Calculated properties

We ran rev-vdW-DF2 on adsorbed CO₂ on Rh(111) with preadsorbed O at 9.9 atoms/nm² (cell cross-section 1.01 nm^2) (remark: the search may have missed a lower arrangement of the layer) and found that its O–C bond distance in the adsorbate is 1.17 Å.